Calculated properties

| crystal | symmetry | system | method | remark | result |
|---|---|---|---|---|---|
| Mg₂Rh(1 1 0) surface | I4/mmm, No. 139 | 4.5 Å thick film | PBEsol+DMFT | - | computed Eg 0.00 eV |
| beta-TaNO | P21/c | (110) surface, 10.5 Å film | HSE06 | - | ionization potential (IP) 5.99 eV |
| LaNiCuGa | R3m, No. 160 | Au dopant on a Ni site (AuNi), 1/8 substitution | r2SCAN | - | electronic density of states near the Fermi level (within about 0.4 eV) 0.682 states/eV per atom |
| LiBa2Sr2Bi3O12 | Fmmm | - | HSE06 | doubtful | directionally averaged hole effective mass (harmonic mean) 1.382 mₑ |
| NbMo₇ | R3̄m, No. 166 | neutral Mo monovacancy (VMo) (site 3 of 3), 32 atoms/cell | r²SCAN-L | - | electronic density of states near the Fermi level (within about 0.4 eV) 0.637 states/eV per atom |
| K₅CoSeO₂ | P4/mmm, No. 123 | neutral Co monovacancy (VCo), 36-site supercell, all Δμ = 0 relative to the elemental phases | r²SCAN+rVV10 | - | E_form 2.49 eV |
| Sr₂Nb₂O₇(1 1 0) surface | C2/m, No. 12 | 11.2 Å thick film | r2SCAN | - | surface energy σ 0.60 J m⁻² |
| Sc₄Rh₂PdZn | R3̄m, No. 166 | Zr dopant on a Sc site (ZrSc) (next to 1 Pd, 4 Rh and 3 Zn), 1/16 substitution | PBEsol | - | substitutional energy 0.39 eV |
| LuAlNb₂O₈ | P1, No. 1 | - | DD-PBE0 | - | computed largest spacing between adjacent energy levels near the Fermi level 5.681 eV; computed E_LUMO − E_HOMO 5.681 eV |
| CaTi₂O₄ | Cmcm, No. 63 | Y dopant on a Ca site (YCa), 1/6 substitution | PBEsol | - | substitutional energy -0.02 eV |
| Mn2Au9Ag | P4/mmm | neutral H interstitial, 24-atom cell | PBEsol | not the ground state | electronic density of states near the Fermi level (within about 0.4 eV) 0.454 states/eV per atom; spin polarization near EF -41.18 %; total magnetization of the cell 17.54 μB; maximum local spin moment 4.166 μB |
| Sr₆AlInO₂ | Fm3̄m, No. 225 | - | vdW-DF3-opt2 | - | average volume per atom 27.3 Å³ per atom |
| CaCuO₂ | P4/mmm, No. 123 | - | r2SCAN | - | electronic density of states near the Fermi level (within about 0.4 eV) 0.173 states/eV per atom |
| WMo₃S₃Te₅ | Pm, No. 6 | neutral S-on-Te antisite (STe) (site 2 of 5), 24 atoms/cell | r²SCAN+rVV10 | - | mean outward relaxation of the nearest neighbours around the defect -0.077 Å; largest displacement magnitude among host-lattice atoms 0.084 Å |
| MnRh₂TeO₈ | P2/m, No. 10 | - | BEEF-vdW | - | electronic density of states near the Fermi level (within about 0.4 eV) 0.406 states/eV per atom; spin polarization near EF 0.70 %; maximum local spin moment 2.470 μB |
| Sc₃SiSe₂ | C2/c, No. 15 | neutral Sc monovacancy (VSc) (site 1 of 2), 36-site supercell, all Δμ = 0 relative to the elemental phases | PET-OMAD-S (machine-learned potential) | - | E_form 3.30 eV |
| NbIr | P4/mmm, No. 123 | In dopant on a Nb site (InNb), 1/16 substitution | r²SCAN+rVV10 | - | electronic density of states near the Fermi level (within about 0.4 eV) 0.739 states/eV per atom |
| MgCd₂Y₃PtCu₂ | Amm2, No. 38 | - | PET-OMat-S (machine-learned potential) | - | isotropic shear modulus μ (Hill approximation) 25.61 GPa; VRH Young's modulus 68.70 GPa; maximum zone-centre phonon frequency ω_max of the modelled cell 260.9 1/cm; alloy formation enthalpy from the P6̄2m parent compounds Mg₃Y₃PtCu₂ and Cd₃Y₃PtCu₂ -7.095 meV/atom; Hill-averaged Poisson ratio 0.342; longitudinal wave velocity of the polycrystalline aggregate 3.857 km s⁻¹ |
| MgZn₂WN₄(1 0 0) surface | I4̄2m, No. 121 | 9.4 Å thick film | HISS | - | computed Eg 1.76 eV |
| W₂SeTe₃ | P2/m, No. 10 | atomically thin sheet, layer count 1 | rVV10 | doubtful | ionization potential (IP) 5.02 eV |
| Ag₂Cu₇(112̄0) surface | P3̄1m, No. 162 | 4.6 Å thick film | BEEF-vdW | - | WF 4.64 eV |
| ScGe₂TaO₈ | I4̄m2, No. 119 | - | PBEsol | - | K0 213 GPa |
| FePtNi | C2 | - | PBEsol | - | K0 231 GPa |
| Cu₂CdGeSe₂Te₂ | C2, No. 5 | - | r2SCAN | - | lattice constant a 12.90 Å; lattice parameter b 5.988 Å; unit-cell edge length c 5.975 Å |